formula, method, remark, log10 of the forward rate constant in s⁻¹ at 200 °C, log10 of the forward rate constant in s⁻¹ at 300 °C, log10 of the forward rate constant in s⁻¹ at 400 °C, "log10 of the reverse rate coefficient in s⁻¹ per surface site at 300 °C, for unit coverages of the reacting species"
HfN(100) surface step HfNCl3(a) → HfCl3(a) + N(a) (Hf/N-terminated face), harmonic transition-state theory on optB88-vdW//rev-vdW-DF2, "the same calculation in rev-vdW-DF2 missed its lab check on barriers; the saddle has no imaginary mode on a rigid slab; the barrier may be too low, as DFT didn't follow the whole path", -27.3, -20.3, -15.4, 4.2